When substitutional Br at a site 4.4 Å below the W(110) surface is calculated with rev-vdW-DF2 (remark: this method missed its lab check on pure metals), the formation energy of substitutional Br on the W site relative to HBr(g) − 1/2 H2(g) and W(s) is 4.70 eV.

We ran r2SCAN on an oxygen-site vacancy (V_O) in baddeleyite-type HfO2 (on the O site with 3 Hf neighbours at a mean 2.08 Å, net spin 1 μB at charge +1 and 0 μB at charge 0, in a metastable form at charge 0) and found that its mass-weighted atomic displacement between the relaxed +1 and 0 charge states is 3.34 amu^½ Å and its ΔR_max between charge states +1 and 0 is 0.17 angstrom.

We ran r²SCAN-D4//ωB97X-D3(BJ) on the splitting of a free HfF(OH)3 molecule into neutral Hf(OH)3 and F fragments (remark: not checked against measurements) and found that its bond dissociation energy at 0 K is 6.88 eV.

When gaseous MoO2Br2 (name: dibromodioxomolybdenum) is calculated with binary-encounter-Bethe (BEB) theory on Hartree-Fock orbitals with an ωB97M-V threshold (remark: not checked against measurements; Hartree-Fock's electronic state may differ from DFT's), the total electron-impact ionization cross section at the peak is 12.8 Å² and the electron energy at which the ionization cross section peaks is 78 eV.

When Ru(tmm)(CO)3 adsorbed on Ru(0001) precovered with 3.8 NH per nm² (1.59 nm² cell, tmm: trimethylenemethane) is calculated with RPBE//rev-vdW-DF2 (remark: the same calculation in rev-vdW-DF2 missed its lab check on clean surfaces; an adsorbed state may be short-lived), the adsorption energy ΔE_ads (exothermic negative) is -0.35 eV and the adsorption energy penalty vs. the clean surface (positive = weaker binding) is 0.72 eV.

We ran rev-vdW-DF2//r²SCAN+rVV10 on the removal of one surface atom as TaO2(g) on initially bare cubic TaN(100), after replacing 10.4 N per nm² by O (0.77 nm² cell) (remark: not checked against measurements; a rebuilt layer, which a real surface needn't reach; an upper bound; its electronic state is in doubt; r2SCAN+rVV10's magnetism here may be an artefact; the starting surface has a lower form) and found that its removal energy of the most easily removed site found, with surface species providing any ligands is 9.07 eV.

When the reaction Mo(N(CH3)2)4(g) + 8 N2O(g) → Mo(s) + 8 CO(g) + 12 H2(g) + 10 N2(g) is calculated with ωB97M-V with measured sublimation enthalpies (remark: this method missed its lab check), the enthalpy of reaction at 298 K is -17.08 eV.

We ran LAK + Boltzmann transport with a constant mean free path on La3Pt4 (R-3, #148) (r2SCAN structure) (remark: not checked against measurements) and found that its three-axis-averaged transverse orbital Δρ/ρ(0) at Bℓ = 100 T nm (ℓ the mean free path) is 3.1 %, its three-axis-averaged transverse orbital Δρ/ρ(0) at Bℓ = 1000 T nm (ℓ the mean free path) is 79 %, its longitudinal orbital MR ratio [ρ(B) − ρ(0)]/ρ(0) at Bℓ = 100 T nm, three-axis mean is 1.7 % and its longitudinal orbital MR ratio [ρ(B) − ρ(0)]/ρ(0) at Bℓ = 1000 T nm, three-axis mean is 33 %.

We ran ωB97M-V//ωB97X-D3(BJ) on the gas-phase ion-pair formation e⁻ + SiBr2I2 → SiBrI2⁺ + Br⁻ + e⁻ (remark: not checked against measurements) and found that its 0 K thermochemical threshold energy is 7.70 eV.

We ran transition-state theory on r²SCAN+rVV10 on (tert-butyl)(dimethylamino)dimethylsilane adsorbed on SiOCH, modeled as methylated amorphous SiO2 with 2.8 Si-CH3 and 1.4 OH per nm² (1.45 nm² cell) (remark: not checked against measurements; one patch of a glass that a learned potential made; the slab may have a lower form) and found that its kB T² d ln k_des/dT for molecular desorption at 250 °C is 0.76 eV, its log10 of the prefactor of molecular desorption in s⁻¹ at 250 °C is 19.1, its log10(k_des/s⁻¹) for molecular desorption at 150 °C is 10.1, its log10(k_des/s⁻¹) for molecular desorption at 250 °C is 11.8 and its log10(k_des/s⁻¹) for molecular desorption at 350 °C is 13.0.

We ran CCSD(T)//ωB97X-D3(BJ) on the gas-phase dissociative electron attachment e⁻ + In(allyl) → In⁻ + allyl (remark: not checked against measurements; a structure keeps a stray imaginary mode; an atom's spin-orbit lowering may be too small) and found that its 0 K thermochemical threshold energy is 1.61 eV.

We ran optB88-vdW//rev-vdW-DF2 on the elementary step C2H4* → CH2CH* + H* on NiAl(110) (Al/Ni termination, Al(CH3) precoverage 6.4 nm⁻²) (0.94 nm² cell) (remark: the same calculation in rev-vdW-DF2 missed its lab check on clean surfaces' barriers; the layer rearranges into a higher form than its reference, and a lower one may exist; only an estimate, as no saddle converged; it binds differently on the clean surface) and found that its change in apparent activation energy relative to the clean surface, both measured from the gas phase is 0.80 eV.

When the gas-phase oxidative addition RhCl(CO) + NH3 → RhH(NH2)Cl(CO) is calculated with ωB97X-D3(BJ), the N–H distance in the product (broken bond) is 2.69 angstrom, the Mayer bond index for the cleaved N-H bond in the product is 0.04, the r(Rh–N) for the bond formed in the product is 1.92 angstrom, the BO_Mayer(Rh–N) of the new bond in the product is 1.17, the r(Rh–H) for the bond formed in the product is 1.51 angstrom and the BO_Mayer(Rh–H) of the new bond in the product is 0.95.

When the first transition state in the aqueous cleavage of the Al-O bond of [Al(OH)3-OSi(OH)3]⁻ (a cluster model of a silicate of Al) by HF2⁻ (3 further explicit waters, etchant at 1 mol/L, a path on which the metal first binds the new group; at this point: Al-F forms) is calculated with B3LYP-D4/C-PCM (remark: continuum solvation is poor at so high a charge), the Al–O(leaving group) distance is 1.759 angstrom, the imaginary frequency magnitude is 152 1/cm, the forming Al–F bond distance is 2.423 angstrom and the bond angle between the attacking and departing groups is 83 degrees.

We ran PBE0-D3(BJ) on gaseous Y(SiMe3)3 and found that its Y-Si bond distance, center to ligand is 2.883 angstrom, its central Y atomic charge from intrinsic atomic orbitals is 0.95 e and its Bader charge of the central Y atom is 1.61 e.

When the reaction Ti(CH3NCH2)(N(CH3)2)2(Cp)* → Ti(N(CH3)2)2(Cp)* + CH3NCH2* on Si-terminated C49-TiSi2(021) (axes a < c < b) is calculated with harmonic transition-state theory on optB88-vdW//rev-vdW-DF2 (remark: the same calculation in rev-vdW-DF2 missed its lab check on barriers), the log10(kf/s⁻¹) at 200 °C is 1.2, the log10(kf/s⁻¹) at 300 °C is 3.2, the log10(kf/s⁻¹) at 400 °C is 4.5 and the log₁₀(k_−1/s⁻¹), reverse step, per site with θ = 1 for each reacting adsorbate, T = 300 °C is -2.5.